Computed values

According to HISS, Ge_db (back-bonded to three O) near the interface of a nitrided GeO2 film on a Ge(001) substrate (5.1 Å into the amorphous GeO2 from interface 1, total charge 0, reaction: Ge• + HF → Ge-F + H) (remark: one path at one site in one model; the released atom ends up bonded, not free; an end point may not be fully relaxed; the path dips below its end; not checked against measurements) has an energy of the final state with respect to the neutral dangling bond plus free HF of -0.33 eV.